First-principles data

r2SCAN predicts that Ba3 S6 Sc2 (space group I4/mmm, #139) (on the lattice of Ba3Lu2S6) has a lowest optical phonon at the zone centre (negative if imaginary) of 38.23 cm⁻¹, a mean electronic relative permittivity of 5.041 and a long-wavelength refractive index (mean over directions) of 2.245.
HSE06 gives PdIn (space group Pm-3m) (+0.8% uniaxial strain along [110]) a lowest optical phonon at the zone centre (negative if imaginary) of 134.3 cm⁻¹.
SevenNet-0 (machine-learned potential) predicts that Nb2 Sn1 (space group Cmmm, #65) (on the lattice of Hf2Sn) has a lowest optical phonon at the zone centre (negative if imaginary) of 39.10 cm⁻¹.
GFN1-xTB (tight binding) gives anti-rutile dititanium nitride (-3% biaxial strain in the (110) plane) a lowest optical phonon at the zone centre (negative if imaginary) of -135.0 cm⁻¹.
PBEsol predicts that La1 S1 Se1 Y1 (space group R3m, #160) has a lowest optical phonon at the zone centre (negative if imaginary) of 122.5 cm⁻¹, a resistivity from phonons at 300 K (in the basal plane) of 20.71 μΩ cm, a resistivity from phonons at 300 K (along c) of 48.05 μΩ cm, an electron-phonon coupling constant λ of 0.313 and an electrons' mean free path at 300 K of 7.878 nm.
WC predicts that Cl4 Cs1 Pd1 Rb1 (space group Pmmm, #47) has a lowest optical phonon at the zone centre (negative if imaginary) of 55.26 cm⁻¹.
r2SCAN predicts that CrB-type scandium monosilicide (-3% uniaxial strain along [010], other dimensions held) has a lowest optical phonon at the zone centre (negative if imaginary) of 203.6 cm⁻¹.
PET-OMat-S (machine-learned potential) gives C2 Hf3 N2 Ta1 (space group P4/mmm, #123) a lowest optical phonon at the zone centre (negative if imaginary) of 104.4 cm⁻¹.